Computed values

According to MACE-MPA-0 (machine-learned potential), ScNi6C2Te2 (Pm) (+1.2% biaxial strain in the (100) plane) has an energy relative to the unstrained structure of 1.181 meV atom⁻¹ and an average in-plane stress (tensile positive) of 1.100 GPa. According to SevenNet-l3i5 (machine-learned potential), ThCN (C2/m) (-1% biaxial strain in the (100) plane) has an energy relative to the unstrained structure of 1.533 meV atom⁻¹ and an average in-plane stress (tensile positive) of -1.435 GPa. According to GFN1-xTB (tight binding), Ga₅InN₆ (Cm) (+1.5% isotropic strain within the (001) plane) has an energy relative to the unstrained structure of 3.043 meV atom⁻¹ and an average in-plane stress (tensile positive) of 2.324 GPa. At the r²SCAN level, Hg₂CdMgTe₄ (Pmm2) (uniaxially strained by +1.5% along [001]) shows an energy relative to the unstrained structure of 0.543 meV atom⁻¹ and a stress along the uniaxial loading direction (positive for tension) of 0.352 GPa. At the PET-MAD-S 1.6 (machine-learned potential) level, B1 strontium sulfide (+3.6% isotropic strain within the (110) plane) shows an energy relative to the unstrained structure of 22.27 meV atom⁻¹ and an average in-plane stress (tensile positive) of 3.457 GPa. According to GGA-PBEsol, Ge7Si9 (Pm) (-1.2% biaxial strain in the (010) plane) has an energy relative to the unstrained structure of 3.525 meV atom⁻¹ and an average in-plane stress (tensile positive) of -2.247 GPa. At the PET-OMAD-S (machine-learned potential) level, cubic perovskite strontium titanate (-0.75% isotropic strain within the (111) plane) shows an energy relative to the unstrained structure of 1.476 meV atom⁻¹ and an average in-plane stress (tensile positive) of -2.730 GPa. At the MEAM (force field) level, iron palladium (R-3m) (-3% isotropic strain within the (10-10) plane) shows an energy relative to the unstrained structure of 19.23 meV atom⁻¹ and an average in-plane stress (tensile positive) of -7.883 GPa. At the PET-OMat-S (machine-learned potential) level, SnTa₆Ge (Pm-3) (+1.5% isotropic strain within the (001) plane) shows an energy relative to the unstrained structure of 5.715 meV atom⁻¹ and an average in-plane stress (tensile positive) of 3.594 GPa. At the GGA-PBEsol level, In₂AsP (P-4m2) (+2.4% isotropic strain within the (001) plane) shows an energy relative to the unstrained structure of 7.070 meV atom⁻¹ and an average in-plane stress (tensile positive) of 1.745 GPa. At the PET-OMat-S (machine-learned potential) level, RuTiBa₂O₆ (P4/mmm) (-3% isotropic strain within the (001) plane) shows an energy relative to the unstrained structure of 24.58 meV atom⁻¹ and an average in-plane stress (tensile positive) of -10.68 GPa. At the optB88-vdW level, Mo₃WS₈ (Imm2) (-1% isotropic strain within the (010) plane) shows an energy relative to the unstrained structure of 3.103 meV atom⁻¹ and an average in-plane stress (tensile positive) of -2.715 GPa. At the r²SCAN level, sylvanite (AgAuTe₄) (uniaxially strained by +1.5% along [010]) shows an energy relative to the unstrained structure of 0.466 meV atom⁻¹ and a stress along the uniaxial loading direction (positive for tension) of 0.337 GPa. According to PBE+D3(BJ), W₄SeTe₇ (Pm) (-3% isotropic strain within the (001) plane) (remark: doubtful) has an energy relative to the unstrained structure of 23.54 meV atom⁻¹. According to GGA-PBEsol, SnSi3 (Fmm2) (+5.4% shear strain between [100] and [001]) has an energy relative to the unstrained structure of 8.459 meV atom⁻¹ and a σ_shear of 2.032 GPa. According to GGA-PBE, NaCl-type cesium bromide (-4.5% isotropic strain within the (001) plane) has an energy relative to the unstrained structure of 20.67 meV atom⁻¹ and an average in-plane stress (tensile positive) of -1.675 GPa.